According to HSE06, the Cl_O-H_i associate in monoclinic O2Zr (space group P21/c, no. 14) (charge -1, spin 1/2, on the O site with 3 Zr at a mean 2.09 Å, about C1 symmetry, nucleus: Zr with 6 O at 2.12 to 2.30 Å and 1 Cl at 2.47 Å, with the most spin) (remark: not checked against measurements) has a ⁹¹Zr quadrupole coupling constant CQ of -27.5 MHz and an EFG asymmetry (Vxx − Vyy)/Vzz of 0.70.